* Mg0.25Zn0.75O/Mg0.375Zn0.625O heterostructure on GaN(0001): HSE06 + SOC ΔEc (Mg0.375Zn0.625O relative to Mg0.25Zn0.75O) 0.183 eV, theoretical band gap of Mg0.25Zn0.75O 3.02 eV, theoretical band gap of Mg0.375Zn0.625O 3.33 eV
* Al0.5Ga0.5N/In0.1875Al0.8125N heterostructure on GaN(10−10): HSE06 + SOC ΔEc (In0.1875Al0.8125N relative to Al0.5Ga0.5N) -0.268 eV, theoretical band gap of Al0.5Ga0.5N 3.98 eV
* Al0.0625Ga0.9375As0.5P0.5/Al0.1875Ga0.8125As0.75P0.25 on In0.125Ga0.875P(110): HSE06 + SOC ΔEc (Al0.1875Ga0.8125As0.75P0.25 relative to Al0.0625Ga0.9375As0.5P0.5) -0.140 eV, ΔEv (Al0.0625Ga0.9375As0.5P0.5 relative to Al0.1875Ga0.8125As0.75P0.25) -0.123 eV, theoretical band gap of Al0.0625Ga0.9375As0.5P0.5 1.89 eV, theoretical band gap of Al0.1875Ga0.8125As0.75P0.25 1.63 eV
* BaTiO3/K0.5Na0.5NbO3 on SrTiO3(001): a dielectric-dependent hybrid + SOC (remark: this method failed a lab check: barrier for electrons) ΔEc (K0.5Na0.5NbO3 relative to BaTiO3) -0.428 eV